First-principles data

LaPd4Sn2 [I4/mcm, No. 140]
functional: DFT-HSE06
DOS within ~0.4 eV of EF: 0.399 states/eV per atom